First-principles data

Calculations on a surface Hf atom (bonded to 5 O and F, and to Br of the adsorbate; 3.2 Å below the adsorbate-free surface's top heavy atom) beside reacted HBr (split into Br (on Hf) and H (on O)) on F-terminated amorphous HfO2 (6.7 F nm⁻²) (coverage 0.84 × 10¹⁴ cm⁻²) with HSE06 ΔSCF on r2SCAN+rVV10 geometries (remark: its lab check passed, but had no case like this; one small patch, and a learned potential made the glass; the surface is metastable, as it has a lower form; its calibration, in a metal, may not carry over; other products may be lower; less sure for a transition metal in a compound) yield a Hf 4f7/2 BE (vs. E_vac of the adsorbate-free surface, one-point calibration to experiment) of 22.40 eV.